DFT results

* amorphous InGaZnO$_{4}$ with a low mass density of 5.53 g cm⁻³, O atom (neighbours Ga at 1.80 Å (which has 4 O), Zn at 1.94 Å (4 O), In at 2.22 Å (6 O); 2.55 Å from the defect) at an O vacancy holding two H (charge +1; as two H on metals; the missing O was bonded to 2 In, 1 Ga and 1 Zn; nearest metals Ga at 1.7 Å, Zn at 2.0 Å, In at 2.6 Å, In at 2.9 Å and Ga at 3.1 Å): HSE06 on r2SCAN geometries (remark: a learned potential made the glass; the structure isn't a minimum in HSE06; this form is never the stable one in HSE06) Fermi contact coupling A$_{iso}$ of ¹⁷O -18.6 MHz, principal value of A(¹⁷O) with the smallest magnitude -11.1 MHz, intermediate-magnitude principal value of the ¹⁷O hyperfine tensor -11.3 MHz, principal ¹⁷O HFCC (largest in magnitude) -33.4 MHz